Simulation summary

## trigonal ordered InAs0.75Sb0.25 (P3m1, no. 156)
GFN1-xTB (tight binding) results
remark: without LO-TO splitting
highest Γ-point phonon frequency: 233 1/cm

## tetragonal silver zinc aluminum telluride (AgZn2AlTe4) (I-42m, no. 121), at 1.5 GPa
HSEsol results
calculated minimum vertical band gap: 2.152 eV

## hexagonal NaBC (P63/mmc, no. 194), +1.5% equibiaxial strain in (0001)
DFT (PBEsol) results
calculated minimum vertical band gap: 1.026 eV

## orthorhombic Al3GaSb2Bi2 (Fmm2, no. 42), -1% uniaxial deformation along [010]
PET-OMat-S (machine-learned potential) results
elastic strain energy: 0.703 meV/atom
longitudinal stress in uniaxial tension (+) or compression (−): -0.702 GPa

## trigonal La3Sb2Te (P-3m1, no. 164)
hybrid DFT (HSE06) results
formation enthalpy: -1.66 eV per atom

## cubic strontium gold antimonide (Sr2AuSb) (Fm-3m, no. 225)
DFT (r2SCAN) results
cell volume per atom: 30.7 Å^3/atom

## orthorhombic Pd-Ni-Au-In compound PdNiAuIn (Pmmm, no. 47), (001) plane strained biaxially by -3%, remaining dimensions unchanged
DFT (r2SCAN) results
remark: doubtful
Fermi-surface average of v_F: 4.628 10⁵ m/s

## tetragonal BaZn2SiSn (I4mm, no. 107), in the BaZn2AlSn lattice
DFT-LDA results
DOS within ~0.2 eV of E_F: 0.266 states/eV per atom

## trigonal AlGa3N3P (P3m1, no. 156)
PET-OMat-S (machine-learned potential) results
elastic modulus C44: 64.89 GPa
Poisson's ratio (Voigt–Reuss–Hill average): 0.260
Vickers hardness (empirical model): 11.01 GPa
polycrystalline longitudinal elastic wave velocity v_l: 6.899 km s⁻¹
transverse wave speed c_T in a polycrystalline solid: 3.929 km s⁻¹
Θ_D (elastic): 544.8 K

## tetragonal AgBa2AsO6 (I4/m, no. 87)
DFT (PBEsol) results
elastic modulus C13: 87.26 GPa
elastic modulus C33: 120.7 GPa
elastic modulus C44: 20.43 GPa
Poisson's ratio (Voigt–Reuss–Hill average): 0.351
polycrystalline longitudinal elastic wave velocity v_l: 4.893 km s⁻¹
transverse wave speed c_T in a polycrystalline solid: 2.343 km s⁻¹

## hexagonal Au-In-Sn compound Au6InSn (P-6m2, no. 187)
DFT (r2SCAN) results
cell volume per atom: 18.9 Å^3/atom

## tetragonal lithium telluride (Li3Te2) (P4mm, no. 99)
HSEsol+SOC results
calculated band-gap energy: 0.00 eV